Calculated properties

DFT (r2SCAN) predicts that the (001) surface of CoS2 [Pa-3] (8.1 Å film) has a N(E) within ~0.2 eV of E_F of 0.265 states/eV per atom, a spin polarization near the Fermi level of 98.57 % and a highest spin magnetic moment among all atomic sites of 0.931 Bohr magnetons.
DFT-PBE predicts that a (10-10) film of AuSn (about 12 Å thick, with Ag for the outermost Sn) (remark: doubtful) has a N(E) within ~0.2 eV of E_F of 0.374 states/eV per atom.
DFT (r2SCAN) predicts that the (101) surface of SrCo2As2 [I4/mmm] (3.8 Å film) has a N(E) within ~0.2 eV of E_F of 0.625 states/eV per atom, a spin polarization near the Fermi level of -27.27 % and a highest spin magnetic moment among all atomic sites of 1.536 Bohr magnetons.
rev-vdW-DF2 predicts that rhombohedral AlCu [R-3m] has a N(E) within ~0.2 eV of E_F of 0.311 states/eV per atom.
DFT-PBE predicts that the (110) surface plane of tetragonal HfTi3 [P4/mmm] (d_slab = 6.4 Å) has a N(E) within ~0.2 eV of E_F of 2.160 states/eV per atom.
DFT-PBEsol predicts that the (110) surface of Pd2LiBi [Fm-3m] (9.1 Å film) has a N(E) within ~0.2 eV of E_F of 0.462 states/eV per atom.
DFT (LDA) predicts that the (100) surface plane of orthorhombic GeSiTi [Fdd2] (d_slab = 4.9 Å) has a N(E) within ~0.2 eV of E_F of 0.508 states/eV per atom.
DFT (LDA) predicts that the (010) surface plane of orthorhombic indium(III) antimonide [Pmmn] (d_slab = 8.8 Å) has a N(E) within ~0.2 eV of E_F of 0.401 states/eV per atom.
DFT-PBE predicts that antifluorite diiridium phosphide has a N(E) within ~0.2 eV of E_F of 0.306 states/eV per atom and an average v_F of 9.747 10⁵ m/s.
DFT-PBE gives the (010) surface plane of orthorhombic lithium cuprate [Immm] (d_slab = 5.5 Å) a N(E) within ~0.2 eV of E_F of 0.688 states/eV per atom.
WC gives the (101) surface plane of tetragonal As2BaCo2 [I4/mmm] (d_slab = 3.7 Å) a N(E) within ~0.2 eV of E_F of 0.993 states/eV per atom, a spin polarization near the Fermi level of -57.63 % and a highest spin magnetic moment among all atomic sites of 0.909 Bohr magnetons.
DFT (r2SCAN) predicts that a (100) slab of LaScTe (ca. 9 Å thick, in the ordered crystal's own setting, outermost Sc sites occupied by W) has a N(E) within ~0.2 eV of E_F of 0.574 states/eV per atom.
PW91 predicts that the (100) surface plane of orthorhombic AuGe2Ru [Pmn2_1] (d_slab = 5.5 Å) has a N(E) within ~0.2 eV of E_F of 0.551 states/eV per atom.
DFT-PBEsol predicts that Pd2Si [P-62m] has a N(E) within ~0.2 eV of E_F of 0.198 states/eV per atom.
DFT-PBEsol gives the (100) surface of Ti3TaNi2Al6 [P2/m] (13.5 Å film) a N(E) within ~0.2 eV of E_F of 0.781 states/eV per atom.
DFT-PBEsol predicts that the (110) surface of Ta3Mo3N4 [P4mm] (6.4 Å film) has a N(E) within ~0.2 eV of E_F of 0.578 states/eV per atom.
DFT-PBE predicts that trigonal CrPtTe4 [P-3m1] has a N(E) within ~0.2 eV of E_F of 0.293 states/eV per atom, a spin polarization near the Fermi level of 14.81 % and a highest spin magnetic moment among all atomic sites of 3.191 Bohr magnetons.
DFT-PBE gives the (100) surface plane of tetragonal Ir2Si2Y [I4/mmm] (d_slab = 12.0 Å) a N(E) within ~0.2 eV of E_F of 0.497 states/eV per atom.
DFT-PBE predicts that the (10-10) surface plane of hexagonal zirconium mononitride [P6_3/mmc] (d_slab = 8.2 Å) has a N(E) within ~0.2 eV of E_F of 0.377 states/eV per atom.
DFT-PBEsol predicts that the (11-20) surface plane of trigonal C2GeMo [P3m1] (d_slab = 6.4 Å) has a N(E) within ~0.2 eV of E_F of 0.313 states/eV per atom.
r2SCAN+D4 predicts that Bi2Te3-type diindium tritelluride has a N(E) within ~0.2 eV of E_F of 0.227 states/eV per atom.
DFT-PBE gives tetragonal InLiO [P4/mmm] a N(E) within ~0.2 eV of E_F of 0.157 states/eV per atom and an average v_F of 7.581 10⁵ m/s.
WC gives the (0001) surface plane of corundum-type vanadium trioxide [R-3c] (d_slab = 4.8 Å) a N(E) within ~0.2 eV of E_F of 0.645 states/eV per atom, a spin polarization near the Fermi level of 98.94 % and a highest spin magnetic moment among all atomic sites of 2.176 Bohr magnetons.
rev-vdW-DF2 gives the (001) surface plane of B1 hafnium monocarbide (d_slab = 11.5 Å) a N(E) within ~0.2 eV of E_F of 0.148 states/eV per atom.